Computed values

When hexagonal U3KO9 in #191 is calculated with r2SCAN, the volume is 17.9 Å³/atom.
We ran r2SCAN on the (102) surface plane of tetragonal Pd2Gd5Sb in #140 and found that its surface energy is 0.94 J/m2.
When monoclinic Zn3RhSr3 in #12 is calculated with r2SCAN, the computed band gap is 0.00 eV.
When rhombohedral NiFe8 in #148 is calculated with r2SCAN, the mean surface energy of the equilibrium shape is 2.55 J/m², the flatness of the equilibrium shape is 1, the elongation of the equilibrium shape is 1.01, the sphericity of the equilibrium shape is 0.97 and the formation energy of a 5 nm particle is 0.191 eV per atom.
When rhombohedral Ga4CdAs4Se in #160 is calculated with r2SCAN+rVV10, the formation energy is -0.47 eV/atom.
We ran r2SCAN on the (10-10) surface plane of hexagonal NiMoP2 in #194 (nonmagnetic calculation) and found that its work function is 5.00 eV.
When TaVMo2B4 in Amm2 is calculated with r2SCAN, the bulk modulus is 308 GPa.
When V7In in I4/mmm is calculated with r2SCAN, the elongation of the equilibrium shape is 1, the flatness of the equilibrium shape is 1.11, the share of the equilibrium shape on its main form of face is 20 %, the mean surface energy of the equilibrium shape is 2.13 J/m², the formation energy of a 5 nm particle is 0.235 eV per atom and the sphericity of the equilibrium shape is 0.95.